HfTa2N (space group P4/nmm) (at 4 GPa) was studied in r²SCAN (remark: without LO-TO splitting), where its highest-frequency Γ mode without LO–TO splitting equals 569 cm-1.